Computed values

the HfS2/TeO2 vdW heterojunction was studied in HSE06 with r2SCAN's spin-orbit shift, where its calculated energy gap of TeO2 equals 3.67 eV and its calculated energy gap of HfS2 equals 2.01 eV.
Within r²SCAN, CoZr3 (space group Cmcm) is found to have a formation energy of -0.14 eV per atom.
Within r2SCAN+rVV10, tetragonal GeO2(100)/orthorhombic AlTaO4(001) is found to have a work of separation of 2.55 J m-2, a minimum interfacial distance of 1.86 Å and a dipole potential step across the interface of 1.18 eV.
C49 ZrSi2(021)/C49 HfGe2(021) was studied in r2SCAN+rVV10, where its work of separation equals 3.05 J m-2, its minimum interfacial distance equals 2.48 Å and its contact potential difference equals 0.201 eV.
cubic NiMnSb(110)/cubic Fe(110), fit 2 was studied in r2SCAN+rVV10, where its work of separation equals 3.80 J m-2, its minimum interfacial distance equals 2.45 Å and its contact potential difference equals -0.474 eV.
P63/mmc SrAgP(10-10) on Fd-3m Si(100) was studied in r2SCAN+rVV10, where its minimum interfacial distance equals 2.28 Å and its dipole potential step across the interface equals -1.26 eV.
Within r2SCAN+rVV10 with HSE06 band edges, trigonal Sb2Te(0001) deposited on tetragonal CaHCl(001) (remark: this method failed a lab check: a barrier's change between two metals on one substrate) is found to have a barrier height ΦBn of 2.05 eV and a barrier height ΦBp of 2.87 eV.
cubic MgPd(110)/orthorhombic Pd3B(001) was studied in r2SCAN+rVV10, where its work of separation equals 2.98 J m-2, its minimum interfacial distance equals 2.10 Å and its contact potential difference equals -0.791 eV.
Within r2SCAN with HSE06 band edges, Tc3Rh on amorphous ZrO2 (remark: a learned potential made the glass; doubtful) is found to have a barrier height ΦBp of 3.62 eV.
Within r2SCAN+rVV10 with HSE06 band edges, orthorhombic YGe(111) deposited on trirutile-type MgTa2O6(101) (remark: this method failed a lab check: a barrier's change between two metals on one substrate) is found to have a barrier height ΦBn of 0.389 eV and a barrier height ΦBp of 4.05 eV.
Within r2SCAN+rVV10 with HSE06 band edges, a hexagonal SrP(10-10)/cubic Ge(100) heterostructure is found to have a band offset VBM(SrP) − VBM(Ge) of -0.534 eV and a band offset CBM(SrP) − CBM(Ge) of -0.0692 eV.
Within r2SCAN+rVV10, cubic TiC(100)/cubic ScAuSn(100) (remark: this method failed a lab check: work of separation) is found to have a work of separation of 1.46 J m-2.
trigonal CaI2(0001)/orthorhombic YF3(101) was studied in r2SCAN+rVV10, where its work of separation equals 0.183 J m-2, its minimum interfacial distance equals 3.22 Å and its dipole potential step across the interface equals -0.126 eV.
a BaIn6Sn(102) slab (space group P4/mmm) was studied in r²SCAN (remark: perhaps lowered by a distortion), where its surface energy σ equals 0.47 J m-2.
Within r2SCAN+rVV10, cubic FeRh(100)/hexagonal Ru(10-10) is found to have a minimum interfacial distance of 2.27 Å.
orthorhombic CuSe2(001)/enargite-type Cu3PSe4(110) was studied in r2SCAN+rVV10, where its minimum interfacial distance equals 2.37 Å and its dipole potential step across the interface equals 0.421 eV.